Calculated properties

Within DFT-r2SCAN, TlMo6S8 (space group R-3) is found to have a net magnetic moment μ of 0.0 μB/atom.
Within r2SCAN+U, Fe4O5 (space group P1) is found to have a net magnetic moment μ of 0.0 μB/atom.
Au3Na2KTe3 (space group R-3c) was studied in DFT-r2SCAN, where its net magnetic moment μ equals 0.0 μB/atom.
Within DFT-PBE, PrBaAgSe3 (space group Cmcm) (remark: 4f moments left out) is found to have a net magnetic moment μ of 0.0 μB/atom.
Within HSEsol, AuKS2 (space group P2/c) is found to have a net magnetic moment μ of 0.0 μB/atom.
Within r2SCAN+U+rVV10, WVRbBr6 (space group P3) is found to have a net magnetic moment μ of 0.0 μB/atom.
Within r2SCAN+U, K5Ni2F12 (space group P4/m) (remark: the magnetic order is undecided) is found to have a net magnetic moment μ of 0.0 μB/atom.
Mn2CuTe4 (space group Fd-3m) was studied in DFT-r2SCAN, where its net magnetic moment μ equals 1.0 μB/atom.
BaVS3 (barium vanadium trisulfide) (space group Fdd2) was studied in DFT-r2SCAN, where its net magnetic moment μ equals 0.0 μB/atom.
Within r2SCAN+rVV10, Cr3TeBr7 (space group P3m1) is found to have a net magnetic moment μ of 0.8 μB/atom.
Ga6FeCe2 (space group Fm-3m) was studied in DFT-r2SCAN, where its net magnetic moment μ equals 0.1 μB/atom.
ScHSe (space group P63/mmc) was studied in DFT-PBE, where its net magnetic moment μ equals 0.0 μB/atom.